Calculated properties

gas-phase dissociative electron attachment e⁻ + GeCp(OH) → GeCp + OH⁻ | B2GP-PLYP-D3(BJ)//ωB97X-D3(BJ) (remark: not checked against measurements) | thermochemical threshold energy at 0 K 2.59 eV